Computed values

Q: What does rev-vdW-DF2 give for Sn₂MoS₂Se₄ (P-3m1, no. 164) (at 4.5 GPa)?
A: The relative volume variation is -8.934 %.

Q: What does LDA give for TiSnTe4 (P3m1)?
A: The density of states N(E) averaged over approximately E_F ± 0.2 eV is 0.604 states/eV per atom.

Q: What does revTPSS give for HfTi2ZrN4 (P3m1) (at 4.5 GPa)?
A: The density of states N(E) averaged over approximately E_F ± 0.2 eV is 0.327 states/eV per atom.

Q: What does rev-vdW-DF2 give for Zn2SnTe3 (P3m1)?
A: The average volume per atom is 33.5 Å3/atom.